Calculated properties

- gas-phase dissociative ionization e⁻ + GaMe(tBu) → GaMe + tBu⁺ + 2 e⁻: CCSD(T)//ωB97X-D3(BJ) (remark: not checked against measurements) Eth (thermochemical, 0 K) 7.80 eV
- Si0.5Ge0.5(100)-(2×1), with one F on each dimer atom, etch step F(g) → F (on the site's own Ge), with the surface's Ge-F parted (the first reaction of F• near the Ge-Si back bond of (*Si)GeF3; once the site has reacted with 2 F2), at a site where one Ge atom starts bonded to F at 1.70, F at 1.74, F at 1.75, Si at 2.38 Å, 1.22 nm² cell: rev-vdW-DF2//r2SCAN+rVV10 (remark: not checked against measurements; its electronic state is in doubt; one random arrangement of the alloy) ΔE_rxn (separated reactants → product) -3.86 eV
- AlMe2Cl adsorbed on α-cristobalite SiO2(101) with 4.9 F per nm², coverage 0.61 per nm², intact: rev-vdW-DF2//r2SCAN+rVV10 (remark: not checked against measurements; counts from the monomer, though the vapour can be largely dimers) adsorbate binding energy Eb (more negative = stronger binding) -0.49 eV
- gas-phase dissociation RuCpCl(CO) → RuCp(CO) + Cl: r2SCAN-D4//ωB97X-D3(BJ) (remark: not checked against measurements) bond dissociation energy at 0 K 4.14 eV
- gaseous SiH3OO, name: silylperoxyl radical: ωB97M-V//ωB97X-D3(BJ) (remark: the ion is at best metastable) ΔE_relax (cation, neutral geometry → cation geometry) -1.13 eV
- Cl2 adsorbed on bare NiSi(010), in the setting Pnma, whose b is the shortest axis, coverage 0.89 per nm², reacted: split into 2 × Cl (on Si), 1 Cl-Cl bond opened: r2SCAN+rVV10 (remark: the thin slab distorts; the surface is metastable, as it has a lower form) shortest Cl_ads–Si_surf bond distance 2.09 angstrom
- a-TiO2 slab with 4.1 surface OH per nm², reaction MoCl5 → MoCl4* + Cl* at a full inhibitor layer of (dimethylamino)trimethylsilane (bound by SiMe3(NMe2) + H* → SiC3H9* + C2H7N; 3.4 per nm²), 1.46 nm² cell: HSE06-D3(BJ)//r2SCAN+rVV10 (remark: not checked against measurements; one patch of a glass that a learned potential made) reaction energy from the separated reactants to the adsorbed products -0.72 eV
- the reaction Ir(EtCp)(cod)* → Ir(EtCp)* + cod* on Al/Ir-terminated IrAl(110), cod: 1,5-cyclooctadiene: harmonic transition-state theory on RPBE//rev-vdW-DF2 (remark: the path may rise further; only an estimate, as no saddle converged; the reactant is unbound in this method, so this means little) 200 °C forward rate constant, log10(k/s⁻¹) -6.5, 300 °C forward rate constant, log10(k/s⁻¹) -3.3, 400 °C forward rate constant, log10(k/s⁻¹) -1.0
- Si2N2O, N recoil, sinoite structure, axes c < b < a, bonded to 3 Si, 200-atom cell at 0 K, kicked along [0.34 0.45 -1], 51° from pointing at a bonded neighbour, on a line that passes 1.3 Å from the Si atom 1.1 Å ahead, one trajectory after a recoil of 17.2 eV: PBEsol on r2SCAN geometries (remark: not checked against measurements) highest potential energy of any trajectory frame, referenced to the ideal crystal 13.89 eV
- intermetallic PdAl in P213, Al interstitial (Al_i): PBEsol (remark: not checked against measurements; its lowest form is Al on Pd's site plus Pd interstitial) effective defect formation energy in the stoichiometric compound at 300 °C 3.84 eV
- *CCH2CHC + *O → *CCHCHC + *OH on Ir(211): RPBE//rev-vdW-DF2 transition-state energy relative to the separately adsorbed reactants 1.54 eV
- gas-phase dissociative ionization e⁻ + TeEtCl → TeEt + Cl⁺ + 2 e⁻: r2SCAN-D4//ωB97X-D3(BJ) (remark: not checked against measurements) Eth (thermochemical, 0 K) 15.70 eV
- a shorted capacitor of polar (Pca21) ZrO2 (001) between N-ended VN(111) electrodes, 8 cation planes thick, rock-salt VN strained to fit the film, abrupt single-domain model, polarization counted from cubic fluorite, planes counted from the interface that the polarization points away from: r2SCAN+rVV10 (remark: not checked against measurements; the electrode is strained by up to 5.0%; an electrode reconstructed) local density of states at the Fermi energy in cation plane 7 0.0019 per eV per cation, local density of states at the Fermi energy in cation plane 8 0.028 per eV per cation
- gaseous ZnMe(O2CH), name: (formato)(methyl)zinc: CCSD(T)//ωB97X-D3(BJ) (remark: not checked against measurements) vertical ionization energy 10.52 eV, IP_ad 9.82 eV, adiabatic electron affinity EA_ad 0.04 eV, vertical electron detachment energy of the anion 1.19 eV
- reaction Ru(cod)(CO)3* → Ru(CO)3* + cod* on Ru(0001), cod: 1,5-cyclooctadiene: rev-vdW-DF2 (remark: this method missed its lab check) Ea,app (from the gas-phase reactant) -1.91 eV
- GaAs(110), with one OH on each top Ga and one H on each top As, etch step *Ga + *OH + HF(g) + HF(g) → *Ga-F + HF(g) + H2O(g) (HF turning OH into H2O, with a second HF as the proton's relay), 1.35 nm² cell: r2SCAN+rVV10 (remark: the surface is metastable, as it has a lower form) ΔE_ZPE for the barrier measured from the adsorbed state -0.01 eV, ΔZPE‡ (separated reactants → TS) 0.14 eV, zero-point contribution to E_coads of both molecules before reaction 0.15 eV, reaction ZPE change, ΔZPE_rxn (separated products minus separated reactants) 0.02 eV
- a-Al2O3 slab with 7.2 surface OH per nm², reaction O-H* + MoO2Cl2 → O-MoO2Cl* + HCl at a full inhibitor layer of methanesulfonic acid (bound by MeSO3H + OH* → CH3SO3* + H2O; 3.6 per nm²), less one molecule per cell,, 1.11 nm² cell: rev-vdW-DF2//r2SCAN+rVV10 (remark: not checked against measurements; one patch of a glass that a learned potential made; the slab has a lower form) apparent barrier (transition state vs. separated reactants) 0.23 eV, energy barrier with respect to the adsorbed state 1.27 eV, overall energy change of reaction from isolated reactants to isolated products 0.01 eV
- amorphous oxide of In and Zn in the atomic ratio 5:1, In atom (bonded to 5 O at 2.01 to 2.20 Å), defect-free, quenched sample 1: r2SCAN (remark: such values missed their lab check, which had only other elements; a learned potential made the glass) quadrupole coupling constant C_Q of ¹¹⁵In -192 MHz, electric field gradient asymmetry parameter 0.40
- Si vacancy on Si-terminated fluorite NiSi2(311), ideal cut, lowest-energy termination: PBEsol (remark: not checked against measurements; which defect holds an off-stoichiometry is unsure; a lower form of the defect may exist; this ideal face wouldn't be stable in equilibrium) E_f,eff (300 °C, stoichiometric bulk reference) 0.03 eV
- Ge on In's site with added H near the interface of amorphous Al2O3 on bixbyite In2O3(001), 3.7 Å into the bixbyite In2O3 from interface 1: HISS (remark: one site in one model; shallow levels aren't counted) lowest-energy charge state throughout the gap of In2O3 (bixbyite) 2 e
- a-Ga2O3, Ga atom (neighbours O at 1.86, 1.93, 1.93 and 1.99 Å; nearest metal Ga at 2.90 Å; 1.85 Å from the defect) at an O vacancy (charge +1; the missing O was bonded to 3 Ga; nearest metals Ga at 1.8 Å, Ga at 1.8 Å, Ga at 2.8 Å, Ga at 3.1 Å and Ga at 3.6 Å): r2SCAN (remark: a learned potential made the glass; this form is never the stable one in HSE06) s-projected atomic spin population (PAW sphere) 0.044 electrons, atomic p spin population (PAW sphere) 0.043 electrons, spin-up minus spin-down d occupation in the atom's PAW sphere 0.012 electrons
- the aqueous reaction H2O2 + Zn(OH)(OIn(OH)2(H2O))(H2O)2 → In(OH)2(OOH)(H2O) + Zn(OH)2(H2O)2, undissociated molecules at 1 mol/L in pure water, no explicit solvent: PBE0-D3(BJ)/SMD//B3LYP-D4 (remark: checked against only a few measurements) G(products) − G(reactants) at 25 °C 77.2 kJ/mol
- an O vacancy with added NH near the interface of amorphous SiO2 on amorphous InGaZnO4, 0.8 Å into the amorphous InGaZnO4 from interface 1: HSE06 (remark: one site in one model) net spin magnetic moment in charge state +2 0.00 Bohr magnetons
- Mo in Im-3m, freestanding 1.1-nm-thick (100)-oriented thin film, 7 atomic layers: r2SCAN (remark: this method missed its lab check on elements' work functions; magnetic here, unlike the bulk, perhaps spuriously) work function 3.78 eV
- the gas-phase reaction Ge(NEt2)4 + H2S → Ge(NEt2)3(SH) + HNEt2: PBE0-D3(BJ) (remark: not checked against measurements) enthalpy change of the reaction at 298 K -49.5 kJ/mol, ΔS of reaction at T = 298 K and p = 1 bar 46 J/(mol K)
- amorphous oxide of Ga and Zn in the atomic ratio 1:5, O atom (neighbours Zn at 1.85 Å (which has 3 O), Zn at 1.89 Å (4 O), Zn at 1.89 Å (4 O); 3.14 Å from the defect) at interstitial H (charge 0; as H on metal; nearest metals Zn at 1.7 Å, Zn at 1.8 Å, Zn at 3.1 Å, Zn at 3.3 Å and Ga at 3.3 Å): LAK on r2SCAN geometries (remark: a learned potential made the glass; the structure isn't a minimum in HSE06; this form is never the stable one in HSE06) ¹⁷O a_iso -14.8 MHz, ¹⁷O hyperfine tensor eigenvalue closest to zero -2.3 MHz, intermediate-magnitude principal component of the oxygen-17 hyperfine interaction -2.6 MHz, principal value of A(¹⁷O) with the largest magnitude -39.4 MHz
- C in Fd-3m, In on a lattice site (In_C): r2SCAN (remark: this charge state isn't settled) shortest In–C bond length, q = +2 1.90 angstrom, Δr(In) from the lattice site, q = +2 0.02 angstrom
- ordered Ge0.25Si0.75 in P-4m2, H in an interstitial position (H_i), an ordered alloy: DD-RSH-CAM (remark: a lower state may be missing; this method missed its lab check) (+1/-1) charge transition level above the VBM 0.53 eV, (+1/-1) charge transition level below the CBM 0.37 eV
- breaking of the Si-O bond in a cluster model of SiO2, Si(OH)3-OSi(OH)3, on reaction with OH⁻ in the aqueous phase, 1 further explicit water, etchant at 1 mol/L, associative path: r2SCAN-D4/SMD//B3LYP-D4 (remark: this method missed its lab check; with so few waters the separated reactants lie too high, so the etchant seems too reactive) ΔGRC relative to isolated reactants (T = 25 °C) -61.3 kJ/mol, Gibbs free energy change at 25 °C from the separated reactants to transition state 1 (Si-O bond-forming step) -6.9 kJ/mol, ΔG(INT) vs. separated reactants (adduct, 25 °C) -34.0 kJ/mol, Gibbs energy of the Si–O cleavage transition state (TS2) at 25 °C measured from the reactants at infinite separation -14.0 kJ/mol, Gibbs free energy change from the separated reactants to the product complex at 25 °C -48.1 kJ/mol
- FE o-phase ZrO2 (Pca2_1) containing substitutional Y (12.5% of cations, filling adjacent bc cation planes in turn) and compensating O vacancies (3.12% of O sites), stress-free, Zr28Y4O62 cell, uniform polarization reversal with oxygen crossing the cation planes, through Pbcm: HSE06 on r2SCAN+rVV10 geometries (remark: the polar phase is strongly distorted; includes an atom's hop to another site) calculated energy gap (at the transition state) 4.93 eV
- perovskite LaAlO3, (001) film at +1% biaxial strain, space group Imma: LDA (remark: not checked against measurements) total-energy difference (strained minus stress-free cell) 10.3 meV per formula unit, in-plane stress (σxx + σyy)/2 (tensile positive) 3.3 GPa
- ZrO2 (Pca2₁) doped with Ti at 6.25% of the cation sublattice, (001) film at +1% biaxial strain, one quasi-random Zr30Ti2O64 cell, single domain, axis 1 the long one and 3 along the polarization as counted from fluorite: r2SCAN (remark: not checked against measurements) piezoelectric stress constant e33 -1.95 C/m², piezoelectric stress constant e31 -3.29 C/m², piezoelectric stress constant e32 -2.30 C/m², piezoelectric stress constant e15 -0.59 C/m², piezoelectric stress constant e24 0.69 C/m²